DFT results

rev-vdW-DF2 gives the reaction Ru(CH2CHCHCH2)(PhEt)* → Ru(CH2CHCHCH2)* + PhEt* on Ru(0001) precovered with 10.1 H per nm² (1.59 nm² cell, PhEt: ethylbenzene) (remark: the barrier may be far too high, as the path may not begin at the reactant's lowest pose; the search may have missed a lower arrangement of the layer) a Ru-C distance in the transition state (breaking bond) of 2.46 Å, a magnitude of the transition state's imaginary frequency (rigid slab) of 168 cm-1, a net Bader charge on the adsorbate in the transition state of -0.19 e and a zero-point correction to the forward barrier of -0.04 eV.